Computed values

Task: estimate the MACE-MPA-0 (machine-learned potential) result for Be₂Mg₂STe₃ in P4̄m2, #115 (remark: without LO-TO splitting).
Answer: ω_max(Γ) 466 cm⁻¹

Q: What does HSE06+BSE give for monoclinic BaCO₃?
A: The exciton binding energy (lowest direct state) is 2.323 eV and the n(589 nm) with excitonic effects is 1.748.
In experiments on BaCO3 (witherite, Pnma), the refractive index is 1.6 (powder, pigment, direction-averaged).